Computed values

1. Hg3ZnSTe3 (R3m): MACE-MPA-0 (machine-learned potential) Voigt–Reuss–Hill shear modulus 15.26 GPa, polycrystalline Young's modulus (Hill) 40.45 GPa, elastic stiffness coefficient c11 62.98 GPa, elastic stiffness coefficient c12 28.39 GPa, elastic stiffness coefficient c13 23.78 GPa, elastic stiffness coefficient c33 70.59 GPa
2. Bi3O4I (P4/mmm): PBEsol Voigt–Reuss–Hill shear modulus 35.80 GPa, polycrystalline Young's modulus (Hill) 91.16 GPa, elastic stiffness coefficient c11 145.2 GPa, elastic stiffness coefficient c12 78.11 GPa, elastic stiffness coefficient c13 34.89 GPa